Task: estimate the HISS result for F_O in low-density a-InGaZnO₄ (5.53 g/cm³) (at an O site originally bonded to Ga at 1.87 Å, In at 2.11 Å, In at 2.24 Å, In at 2.42 Å, Fermi level at the conduction band minimum, against ½F2 and ½O2) (remark: a learned potential made the glass; not checked against measurements; one site in one model; includes a lasting rearrangement of the glass).
Answer: formation energy (charge +1) -0.53 eV and formation energy (charge -1) 0.72 eV

Task: estimate the HISS result for Se on O's site in monoclinic HfO2 in P21/c (on the O site with 3 Hf neighbours at a mean 2.08 Å, net spin 1 μB at charge +3 and 0 μB at charge +2) (remark: it has rearranged away from the named sites; one charge is never the lowest (negative U); such values missed their lab check).
Answer: vertical emission energy if radiative (electron capture at charge +3) 3.67 eV and vertical photoionization energy (electron release from charge +2) 6.15 eV